Compound, Space group, System, Theory, Remark, Result
Zr₅V₂C₂N₅, P1, -, DFT-HSE06, -, "near-Fermi-level density of states (DOS, window half-width ≈ 0.4 eV) 0.270 states/eV per atom"
Nb₃S₄, P3̄m1, "substitutional antimony impurity at the niobium site (site 1 of 2), sublattice concentration 1/12", DFT (LDA), -, "near-Fermi-level density of states (DOS, window half-width ≈ 0.4 eV) 0.387 states/eV per atom"
TiHf₂NbO₈, Cmm2, "neutral hafnium vacancy defect (site 1 of 2), 24-atom simulation cell", DFT-r2SCAN, "doubtful: the average over energy may be far from the value at the Fermi level itself, and can even change the other way", "near-Fermi-level density of states (DOS, window half-width ≈ 0.4 eV) 0.193 states/eV per atom; spin polarisation of the electronic states near the Fermi level -46.17 %"
Ta₂WAl, P4/mmm, -, DFT-HSE06, -, "near-Fermi-level density of states (DOS, window half-width ≈ 0.4 eV) 0.409 states/eV per atom"
Li₄Ba₃Bi₄, C2/m, "substitutional antimony impurity at the bismuth site (6-fold site), sublattice concentration 1/12", HSE03, -, "near-Fermi-level density of states (DOS, window half-width ≈ 0.4 eV) 0.134 states/eV per atom"
Y2CoAl, P4/mmm, "Hg substituting for Al, 1 in 8", DFT-r2SCAN, -, "near-Fermi-level density of states (DOS, window half-width ≈ 0.4 eV) 0.481 states/eV per atom; spin polarisation of the electronic states near the Fermi level 15.92 %; total spin moment per cell 6.781 μ_B; largest single-site spin moment (m_max) 1.581 μ_B"
Mn₄GaGe, Cmcm, -, DFT-r2SCAN, "doubtful: the average over energy may be far from the value at the Fermi level itself, and can even change the other way", "near-Fermi-level density of states (DOS, window half-width ≈ 0.4 eV) 0.673 states/eV per atom"
Mo₈Ru, I4/mmm, "neutral molybdenum vacancy defect (next to 6 Mo and 2 Ru), 27-atom simulation cell", DFT-HSE06, -, "near-Fermi-level density of states (DOS, window half-width ≈ 0.4 eV) 0.558 states/eV per atom"
TaTi₃Si₂Ge₂, Pmm2, -, DFT (LDA), -, "near-Fermi-level density of states (DOS, window half-width ≈ 0.4 eV) 0.597 states/eV per atom"
hexagonal Pd₂Ge, P6̄2m, -, DFT (LDA), -, "near-Fermi-level density of states (DOS, window half-width ≈ 0.4 eV) 0.232 states/eV per atom"
Ni₂B, I4/mcm, -, DFT-HSE06, -, "near-Fermi-level density of states (DOS, window half-width ≈ 0.4 eV) 0.382 states/eV per atom"
Hf₄Ti₂CN₅, P3m1, "neutral hafnium vacancy defect (site 4 of 4), 48-atom simulation cell", r2SCAN+SOC, -, "near-Fermi-level density of states (DOS, window half-width ≈ 0.4 eV) 0.286 states/eV per atom"
Ca₂MgPt₄Si₃, P4̄m2, "substitutional lead impurity at the silicon site (4-fold site), sublattice concentration 1/12", SG4, -, "near-Fermi-level density of states (DOS, window half-width ≈ 0.4 eV) 0.490 states/eV per atom"
TaNbRu6, I4/mmm, "neutral Nb vacancy, 32-atom cell", DFT-r2SCAN, -, "near-Fermi-level density of states (DOS, window half-width ≈ 0.4 eV) 1.115 states/eV per atom"
Ti₄AuN₃, P6₃/mmc, -, AM05, -, "near-Fermi-level density of states (DOS, window half-width ≈ 0.4 eV) 0.468 states/eV per atom"
Cu₂ZnAlSe₄, I4̄2m, "substitutional lead impurity at the aluminum site, sublattice concentration 1/4", DFT-r2SCAN, -, "near-Fermi-level density of states (DOS, window half-width ≈ 0.4 eV) 0.460 states/eV per atom"